Computed values

[r2SCAN+rVV10] α-cristobalite SiO2(101) with 4.9 single silanols per nm², etch step (*O)2SiF2 + MeOH(g) → (*O)SiF2(OCH3) + *OH (MeOH breaking the Si-O back bond; once the site has reacted with 1 HF), 1.63 nm² cell (remark: not checked against measurements): initial-state adsorption energy Ead (negative for binding) = -0.81 eV, reaction energy from separated reactants to product = -0.12 eV, energy change on forming the product from the separated reactants at the most favourable site identified = -0.28 eV
[RPBE//r2SCAN+rVV10] Si(100)-(2×1), with one H on each dimer atom, etch step (*Si)2(*SiH)SiH + HBr(g) → (*Si)2SiHBr + *SiH2 (HBr breaking the Si-Si dimer bond), 1.18 nm² cell (remark: not checked against measurements): binding energy of the reactant on the surface before reaction (negative if bound) = 0.08 eV, reaction energy from the separated reactants to the product = -0.43 eV